Calculated properties

(110) Fe1 P4 Ru1 surface [P2/m, no. 10], t_film = 12.2 Å
functional: HSE06
conduction band minimum below the vacuum level: 4.84 eV

Co1 Ta2 [I4/mcm, no. 140], Si substitutional on Co, substitution level 1/8
functional: r2SCAN+rVV10
DOS within ~0.4 eV of E_F: 0.869 states/eV per atom